Q: What does r2SCAN give for an In atom (neighbours O at 2.08, 2.15, 2.19, 2.24 and 2.30 Å; nearest metal Zn at 3.08 Å; 2.65 Å from the defect) at interstitial H (charge +1; as a hydroxyl; nearest metals Zn at 2.4 Å, In at 2.6 Å, In at 2.7 Å, Zn at 2.9 Å and Zn at 3.0 Å) in a-InGaZnO4 (cooling rate 3 K/ps) (remark: not checked against measurements; a learned potential made the glass; without the cell's charged background, about 0.2 eV higher per unit of positive charge; with the core hole its sign may differ)?
A: The initial-state contribution to the In 1s binding energy shift from the average over In atoms in the defect-free film is 0.60 eV and the initial-state chemical shift of the In 1s XPS binding energy from the same atom's defect-free value is 0.44 eV.

Task: estimate the r²SCAN+rVV10//rev-vdW-DF2 result for surface-bound NH2 on the mixed Ni/Si-terminated (111) plane of NiSi (1.16 nm² cell) (remark: not checked against measurements).
Answer: average formation energy per adsorbed species at 0.9 per square nanometre, relative to NH3 and H2 in the gas phase -1.20 eV, average formation energy per adsorbed species at 3.5 per square nanometre, relative to NH3 and H2 in the gas phase -1.17 eV, average formation energy per adsorbed species at 5.2 per square nanometre, relative to NH3 and H2 in the gas phase -1.11 eV, average formation energy per adsorbed species at 6.9 per square nanometre, relative to NH3 and H2 in the gas phase -0.88 eV, average formation energy per adsorbed species at 8.6 per square nanometre, relative to NH3 and H2 in the gas phase -0.73 eV and average formation energy per adsorbed species at 10.4 per square nanometre, relative to NH3 and H2 in the gas phase -0.65 eV

Q: What does CCSD(T)//ωB97X-D3(BJ) give for electron-impact cracking of MoCl2Br3 gas to MoCl2Br2⁺ + Br + 2e⁻ (remark: not checked against measurements; some of this molecule's thresholds have a large triples correction)?
A: The thermodynamic energy threshold E_thr at 0 K is 9.82 eV.

Q: What does LAK on r²SCAN geometries give for an In atom (with a share of the trapped electrons; neighbours O at 2.10, 2.14, 2.16 and 2.47 Å; nearest metal Ga at 2.65 Å; 2.58 Å from the defect) at interstitial H (charge -1; as a hydroxyl; nearest metals Zn at 2.3 Å, In at 2.5 Å, Zn at 2.5 Å, In at 2.6 Å and Ga at 2.7 Å) in amorphous oxide with a metal composition of In:Ga:Zn = 2:1:2 (remark: such values missed their lab check, which had only other elements; a learned potential made the glass; it may ionize in a larger cell; metals trap two of the electrons, and in HSE06 such forms are almost never as stable as charge +1; includes a lasting rearrangement of the glass)?
A: The ¹¹⁵In quadrupolar coupling constant C_Q is -321 MHz and the η (EFG) is 0.73.

Task: estimate the harmonic transition-state theory on optB88-vdW//rev-vdW-DF2 result for the decomposition of the SiCl adsorbate to Cl and Si adatoms on silicon-terminated tetragonal MoSi2(112) (remark: the same calculation in rev-vdW-DF2 missed its lab check on barriers; the saddle has no imaginary mode on a rigid slab; the saddle is mainly another motion than the bond's breaking).
Answer: log10 k_b (s⁻¹ per site, unit coverages) at 300 °C 5.1

Q: What does transition-state theory on optB88-vdW//r²SCAN+rVV10 give for the reaction O-H* + Hf(NMe2)4 → O-Hf(NMe2)3* + HNMe2 (Hf(NMe2)4 = tetrakis(dimethylamido)hafnium) at a full inhibitor layer of trichloro(propyl)silane (bound by Si(nPr)Cl3 + H* → SiC3H7Cl2* + HCl; 2.5 per nm²) on non-crystalline HfO2 with 6.7 surface OH groups per square nanometer (1.19 nm² cell, gas at 10 Pa) (remark: not checked against measurements; a higher saddle may lie on the way; a surface atom is drawn up, over an unknown barrier; an unconfirmed saddle; one patch of a glass that a learned potential made; with estimated vibrations)?
A: The Arrhenius activation energy E_a with the adsorbed state as initial state, T = 250 °C is 1.89 eV, the log10 k_fwd (k_fwd in s⁻¹, adsorbed reactant) at 250 °C is -9.6 and the log10 of the fraction of impinging molecules that react at 250 °C is -18.5.

Task: estimate the transition-state theory on rev-vdW-DF2//r²SCAN+rVV10 result for the reaction MoOF4 → MoOF3* + F* at a full inhibitor layer of bis(dimethylamino)dimethylsilane (bound by SiMe2(NMe2)2 + H* → SiC4H12N* + C2H7N; 2.1 per nm²) on non-crystalline SiO2 with 4.1 surface OH groups per square nanometer (1.45 nm² cell, gas at 10 Pa) (remark: not checked against measurements; a product has no bond to the surface, and might desorb; from a constrained structure, not a true saddle; one patch of a glass that a learned potential made; the product can fall back, so it assumes a further step that takes 1 s; the slab has a lower form; with estimated vibrations).
Answer: log10 of the net turnover frequency in s⁻¹ at 250 °C, neglecting competing reactions -9.4, log10 of the net turnover frequency in s⁻¹ at 400 °C, neglecting competing reactions -9.7 and log10 of the net turnover frequency in s⁻¹ at 550 °C, neglecting competing reactions -10.4

Q: What does LAK on r²SCAN geometries give for an H atom (neighbours Ga at 1.68 Å (which has 4 O), Ga at 1.80 Å (4 O); nearest O at 2.34 and 2.43 Å) at an O vacancy holding one H (charge -1; as H on metal; the missing O was bonded to 4 Ga; nearest metals Ga at 1.7 Å, Ga at 2.0 Å, Ga at 2.2 Å, Ga at 2.2 Å and Ga at 3.3 Å) in a-In-Ga-O (cation ratio In:Ga = 1:2) (remark: such values missed their lab check, which had only other elements; a learned potential made the glass; it may ionize in a larger cell; metals trap two of the electrons, and in HSE06 such forms are almost never as stable as charge +1)?
A: The NQCC C_Q for ²H is -0.045 MHz and the η (EFG) is 0.85.